{"compound": "Cs4BeP2", "space_group": "R-3m, no. 166", "method": "DD-RSH-CAM+SOC", "calculated lowest direct bandgap [eV]": 2.580}
{"compound": "Pd2Cl5F3", "space_group": "Cm, no. 8", "method": "hybrid DFT (HSE06)", "calculated lowest direct bandgap [eV]": 1.276}
{"compound": "CaCdAl8O14", "space_group": "C2", "system": "+1.5% uniaxial strain along [010], other dimensions held", "method": "hybrid DFT (HSE06)", "calculated lowest direct bandgap [eV]": 5.039}
{"compound": "PoTeSe4", "space_group": "P2/m, no. 10", "method": "HSE06+D3(BJ)", "calculated lowest direct bandgap [eV]": 0.632}
{"compound": "HgZn5S5Se", "space_group": "P3m1, no. 156", "method": "CAM-B3LYP", "calculated lowest direct bandgap [eV]": 4.560}
{"compound": "Rb2LiIrI6", "space_group": "P-3m1, no. 164", "method": "RS-DDH", "calculated lowest direct bandgap [eV]": 3.735}
{"compound": "CaAcGaO4", "space_group": "I4mm, no. 107", "method": "r2SCAN+D3(BJ)", "calculated lowest direct bandgap [eV]": 4.160}
{"compound": "Ca2SnTe3", "space_group": "P-3m1, no. 164", "method": "hybrid DFT (HSE06)", "calculated lowest direct bandgap [eV]": 1.781}